HfS2 (P-3m1) (1T polytype, in tension along [2-1-10], other stresses relaxed) was studied in r2SCAN+rVV10 (remark: past the first instability in r2SCAN+rVV10), where its strain perpendicular to both the pulling direction and [01-10] at 15% axial extension equals -3.9 %, its strain perpendicular to both the pulling direction and [01-10] at 17.5% axial extension equals -4.9 %, its strain perpendicular to both the pulling direction and [01-10] at 20% axial extension equals -6.1 %, its strain perpendicular to both the pulling direction and [01-10] at 22.5% axial extension equals -7.6 %, its strain perpendicular to both the pulling direction and [01-10] at 23.8% axial extension equals -9.4 % and its strain perpendicular to both the pulling direction and [01-10] at 25% axial extension equals -11.4 %.
tungsten sulfide (WS2) (P6_3/mmc, hexagonal) (2H polytype, in tension along [2-1-10], other stresses relaxed) was studied in r2SCAN+rVV10 (remark: the structure may change to another form before the highest stress), where its lateral strain in the [0001] direction at 20% elongation equals -5.4 %, its lateral strain in the [0001] direction at 22.5% elongation equals -5.9 % and its lateral strain in the [0001] direction at 25% elongation equals -6.2 %.
Within r2SCAN meta-GGA, zirconium boride (ZrB2) (P6/mmm, hexagonal) (AlB2-type structure, in tension along [2-1-10], other stresses relaxed) (remark: past the first instability in r2SCAN) is found to have a strain perpendicular to both the pulling direction and [0001] at 27.5% axial extension of -0.8 %, a strain perpendicular to both the pulling direction and [0001] at 30% axial extension of -1.1 % and a strain perpendicular to both the pulling direction and [0001] at 32.5% axial extension of -1.5 %.
Within r2SCAN meta-GGA, CuAl2 (I4/mcm) (C16 structure, in tension along [100], other stresses relaxed) is found to have a lateral strain in the [010] direction at 9.4% elongation of -4.3 %, a lateral strain in the [010] direction at 10% elongation of -4.6 %, a lateral strain in the [010] direction at 11.2% elongation of -5.5 %, a lateral strain in the [010] direction at 11.9% elongation of -6.0 % and a lateral strain in the [010] direction at 12.5% elongation of -7.1 %.
An ordered alloy with Zn on 1 of 16 Ru sites in Ru (P6_3/mmc, hexagonal) (neutral Ru15Zn cell of symmetry P-6m2, in tension along [0001], other stresses relaxed) was studied in r2SCAN meta-GGA (remark: run without spin, though a magnetic state lies lower at the highest stress), where its lateral strain in the [2-1-10] direction at 1% elongation equals -0.3 %, its lateral strain in the [2-1-10] direction at 2.5% elongation equals -0.6 %, its lateral strain in the [2-1-10] direction at 5% elongation equals -1.1 %, its lateral strain in the [2-1-10] direction at 7.5% elongation equals -1.5 %, its lateral strain in the [2-1-10] direction at 10% elongation equals -2.0 % and its lateral strain in the [2-1-10] direction at 12.5% elongation equals -2.4 %.
NbN (Fm-3m) (under a constant hydrostatic pressure of 4 GPa, in tension along [111], other stresses relaxed, stress and strain counted from the hydrostatic state) was studied in r2SCAN meta-GGA (remark: in r2SCAN the structure is unstable, or nearly so, even before it's strained), where its strain perpendicular to both the pulling direction and [1-10] at 1% axial extension equals -0.4 %, its strain perpendicular to both the pulling direction and [1-10] at 2.5% axial extension equals -1.0 %, its strain perpendicular to both the pulling direction and [1-10] at 5% axial extension equals -1.9 %, its strain perpendicular to both the pulling direction and [1-10] at 7.5% axial extension equals -2.8 %, its strain perpendicular to both the pulling direction and [1-10] at 10% axial extension equals -3.7 % and its strain perpendicular to both the pulling direction and [1-10] at 12.5% axial extension equals -4.7 %.
FeAl intermetallic (Pm-3m, cubic) (in tension along [110], other stresses relaxed) was studied in r2SCAN meta-GGA (remark: a lower, probably false magnetic state was set aside; run without spin, though a magnetic state lies lower at the highest stress), where its strain perpendicular to both the pulling direction and [001] at 1% axial extension equals 0.0 %, its strain perpendicular to both the pulling direction and [001] at 2.5% axial extension equals 0.1 % and its strain perpendicular to both the pulling direction and [001] at 5% axial extension equals 0.2 %.
Within r2SCAN meta-GGA, tin oxide (SnO2) (P4_2/mnm, tetragonal) (rutile-type structure, in tension along [001], other stresses relaxed) (remark: past the first instability in r2SCAN) is found to have a strain perpendicular to both the pulling direction and [100] at 22.5% axial extension of -6.3 %, a strain perpendicular to both the pulling direction and [100] at 25% axial extension of -6.7 %, a strain perpendicular to both the pulling direction and [100] at 27.5% axial extension of -7.2 %, a strain perpendicular to both the pulling direction and [100] at 30% axial extension of -7.6 %, a strain perpendicular to both the pulling direction and [100] at 32.5% axial extension of -8.0 % and a strain perpendicular to both the pulling direction and [100] at 35% axial extension of -8.3 %.
Within r2SCAN meta-GGA, Pd (Fm-3m) (in tension along [100], other stresses relaxed) (remark: a lower, probably false magnetic state was set aside) is found to have a lateral strain in the [010] direction at 1% elongation of -0.4 %, a lateral strain in the [010] direction at 2.5% elongation of -1.0 % and a lateral strain in the [010] direction at 5% elongation of -2.0 %.
Within r2SCAN meta-GGA, niobium phosphide (NbP) (I4_1md, tetragonal) (NbAs-type structure, in tension along [001], other stresses relaxed) is found to have a lateral strain in the [100] direction at 15% elongation of -3.4 %, a lateral strain in the [100] direction at 17.5% elongation of -3.9 %, a lateral strain in the [100] direction at 20% elongation of -4.3 %, a lateral strain in the [100] direction at 22.5% elongation of -4.7 %, a lateral strain in the [100] direction at 25% elongation of -5.1 % and a lateral strain in the [100] direction at 27.5% elongation of -5.5 %.
An ordered alloy with N on 1 of 8 P sites in indium phosphide (InP) (F-43m, cubic) (neutral In8P7N cell of symmetry F-43m, in tension along [111], other stresses relaxed) was studied in r2SCAN meta-GGA (remark: past the peak, where the crystal may have given way), where its strain perpendicular to both the pulling direction and [1-10] at 10.3% axial extension equals -1.3 %.
Within r2SCAN meta-GGA, O2Si (P4_12_12, tetragonal) (α-cristobalite structure, in tension along [110], other stresses relaxed) (remark: the structure may change to another form before the highest stress; past the first instability in r2SCAN) is found to have a strain perpendicular to both the pulling direction and [001] at 22.5% axial extension of -1.1 %, a strain perpendicular to both the pulling direction and [001] at 25% axial extension of -2.0 %, a strain perpendicular to both the pulling direction and [001] at 27.5% axial extension of -2.8 %, a strain perpendicular to both the pulling direction and [001] at 30% axial extension of -3.5 %, a strain perpendicular to both the pulling direction and [001] at 32.5% axial extension of -4.2 % and a strain perpendicular to both the pulling direction and [001] at 35% axial extension of -4.8 %.
hafnium carbide (HfC) (Fm-3m, cubic) (in tension along [100], other stresses relaxed) was studied in r2SCAN meta-GGA (remark: past the first instability in r2SCAN), where its lateral strain in the [010] direction at 25% elongation equals -2.6 %.
Within r2SCAN meta-GGA, scandium nitride (ScN) (Fm-3m, cubic) (in tension along [110], other stresses relaxed) is found to have a strain perpendicular to both the pulling direction and [001] at 1% axial extension of -0.1 %, a strain perpendicular to both the pulling direction and [001] at 2.5% axial extension of -0.3 % and a strain perpendicular to both the pulling direction and [001] at 5% axial extension of -0.4 %.
Within r2SCAN meta-GGA, tungsten carbide (WC) (P-6m2, hexagonal) (WC-type structure, in tension along [10-11], other stresses relaxed) is found to have a strain perpendicular to both the pulling direction and [-12-10] at 1% axial extension of -0.2 %, a strain perpendicular to both the pulling direction and [-12-10] at 2.5% axial extension of -0.4 %, a strain perpendicular to both the pulling direction and [-12-10] at 5% axial extension of -0.8 %, a strain perpendicular to both the pulling direction and [-12-10] at 7.5% axial extension of -1.3 %, a strain perpendicular to both the pulling direction and [-12-10] at 10% axial extension of -1.9 % and a strain perpendicular to both the pulling direction and [-12-10] at 12.5% axial extension of -2.7 %.
Within r2SCAN meta-GGA, titanium nitride (Ti2N) (P4_2/mnm, tetragonal) (anti-rutile-type structure, in tension along [001], other stresses relaxed) is found to have a lateral strain in the [100] direction at 30% elongation of -5.7 %, a lateral strain in the [100] direction at 32.5% elongation of -6.2 % and a lateral strain in the [100] direction at 35% elongation of -6.6 %.
Within r2SCAN meta-GGA, an ordered alloy with Be on 1 of 8 Al sites in aluminum nitride (AlN) (P6_3mc, hexagonal) (wurtzite structure, neutral Al7BeN8 cell of symmetry P3m1, in tension along [0001], other stresses relaxed) (remark: the cell distorts with no load, and only one orientation of that was followed) is found to have a strain perpendicular to both the pulling direction and [2-1-10] at 15% axial extension of -1.4 %, a strain perpendicular to both the pulling direction and [2-1-10] at 16.5% axial extension of -1.4 %, a strain perpendicular to both the pulling direction and [2-1-10] at 17.5% axial extension of -1.4 %, a strain perpendicular to both the pulling direction and [2-1-10] at 18.8% axial extension of -1.3 % and a strain perpendicular to both the pulling direction and [2-1-10] at 20% axial extension of -1.2 %.
CdTe (F-43m) (in compression along [111], other stresses relaxed) was studied in r2SCAN meta-GGA, where its transverse strain along [1-10] at 24% compressive strain equals 7.1 %.
Within r2SCAN meta-GGA, aluminum phosphide (AlP) (F-43m, cubic) (in tension along [110], other stresses relaxed) is found to have a strain perpendicular to both the pulling direction and [001] at 1% axial extension of 0.0 %, a strain perpendicular to both the pulling direction and [001] at 2.5% axial extension of 0.0 %, a strain perpendicular to both the pulling direction and [001] at 5% axial extension of 0.0 %, a strain perpendicular to both the pulling direction and [001] at 7.5% axial extension of 0.0 %, a strain perpendicular to both the pulling direction and [001] at 10% axial extension of 0.0 % and a strain perpendicular to both the pulling direction and [001] at 12.5% axial extension of 0.1 %.
Within r2SCAN meta-GGA, LiF (Fm-3m) (in tension along [111], other stresses relaxed) (remark: past the first instability in r2SCAN) is found to have a strain perpendicular to both the pulling direction and [1-10] at 32.5% axial extension of 0.8 %, a strain perpendicular to both the pulling direction and [1-10] at 35% axial extension of 1.2 %, a strain perpendicular to both the pulling direction and [1-10] at 37.5% axial extension of 1.7 %, a strain perpendicular to both the pulling direction and [1-10] at 40% axial extension of 2.2 %, a strain perpendicular to both the pulling direction and [1-10] at 42.5% axial extension of 2.6 % and a strain perpendicular to both the pulling direction and [1-10] at 45% axial extension of 3.3 %.
An ordered alloy with Pb on 1 of 16 W sites in W (Im-3m) (neutral W15Pb cell of symmetry Pm-3m, in tension along [100], other stresses relaxed) was studied in r2SCAN meta-GGA, where its strain perpendicular to both the pulling direction and [010] at 1% axial extension equals -0.3 %, its strain perpendicular to both the pulling direction and [010] at 2.5% axial extension equals -0.8 %, its strain perpendicular to both the pulling direction and [010] at 5% axial extension equals -1.5 %, its strain perpendicular to both the pulling direction and [010] at 7.5% axial extension equals -2.3 %, its strain perpendicular to both the pulling direction and [010] at 10% axial extension equals -3.1 % and its strain perpendicular to both the pulling direction and [010] at 12.5% axial extension equals -4.0 %.
Al3Sc intermetallic (Pm-3m, cubic) (L12 structure, in compression along [111], other stresses relaxed) was studied in r2SCAN meta-GGA, where its transverse strain along [1-10] at 0.8% compressive strain equals 0.1 %, its transverse strain along [1-10] at 2% compressive strain equals 0.3 %, its transverse strain along [1-10] at 4% compressive strain equals 0.7 %, its transverse strain along [1-10] at 6% compressive strain equals 1.3 %, its transverse strain along [1-10] at 8% compressive strain equals 1.9 % and its transverse strain along [1-10] at 10% compressive strain equals 2.5 %.
Within r2SCAN meta-GGA, NbAl3 (I4/mmm) (D022 structure, under a constant hydrostatic tension of 2 GPa, in tension along [001], other stresses relaxed, stress and strain counted from the hydrostatic state) (remark: past the first instability in r2SCAN) is found to have a strain perpendicular to both the pulling direction and [100] at 17.5% axial extension of -1.1 %, a strain perpendicular to both the pulling direction and [100] at 20% axial extension of -1.2 %, a strain perpendicular to both the pulling direction and [100] at 22.5% axial extension of -1.3 %, a strain perpendicular to both the pulling direction and [100] at 25% axial extension of -1.4 %, a strain perpendicular to both the pulling direction and [100] at 27.5% axial extension of -1.5 % and a strain perpendicular to both the pulling direction and [100] at 30% axial extension of -1.5 %.
Within r2SCAN meta-GGA, an ordered alloy with As on 1 of 16 Mo sites in Mo (Im-3m, cubic) (neutral Mo15As cell of symmetry Pm-3m, in tension along [100], other stresses relaxed) is found to have a lateral strain in the [010] direction at 13.4% elongation of -4.0 %, a lateral strain in the [010] direction at 15% elongation of -4.6 % and a lateral strain in the [010] direction at 17.5% elongation of -5.8 %.
zirconium oxide (ZrO2) (P2_1/c, monoclinic) (baddeleyite structure, axes a < b < c, β = 99°, in tension along [001], other stresses relaxed) was studied in r2SCAN meta-GGA, where its strain perpendicular to both the pulling direction and [010] at 8.1% axial extension equals -0.6 %.
GeTe (R3m, rhombohedral) (polar rhombohedral structure, in compression along [10-10], other stresses relaxed) was studied in r2SCAN meta-GGA, where its transverse strain along [-12-10] at 0.8% compressive strain equals 0.2 %, its transverse strain along [-12-10] at 2% compressive strain equals 0.5 %, its transverse strain along [-12-10] at 4% compressive strain equals 1.1 %, its transverse strain along [-12-10] at 6% compressive strain equals 1.7 % and its transverse strain along [-12-10] at 8% compressive strain equals 2.3 %.
tungsten selenide (WSe2) (P6_3/mmc, hexagonal) (2H polytype, in tension along [10-10], other stresses relaxed) was studied in r2SCAN+rVV10, where its lateral strain in the [-12-10] direction at 1% elongation equals -0.2 %, its lateral strain in the [-12-10] direction at 2.5% elongation equals -0.5 %, its lateral strain in the [-12-10] direction at 5% elongation equals -0.9 %, its lateral strain in the [-12-10] direction at 7.5% elongation equals -1.3 %, its lateral strain in the [-12-10] direction at 10% elongation equals -1.7 % and its lateral strain in the [-12-10] direction at 12.5% elongation equals -2.1 %.
Within r2SCAN meta-GGA, zinc sulfide (ZnS) (P6_3mc, hexagonal) (wurtzite structure, in tension along [10-10], other stresses relaxed) is found to have a lateral strain in the [-12-10] direction at 1% elongation of -0.4 %, a lateral strain in the [-12-10] direction at 2.5% elongation of -0.9 %, a lateral strain in the [-12-10] direction at 5% elongation of -1.7 %, a lateral strain in the [-12-10] direction at 7.5% elongation of -2.4 %, a lateral strain in the [-12-10] direction at 10% elongation of -3.0 % and a lateral strain in the [-12-10] direction at 12.5% elongation of -3.5 %.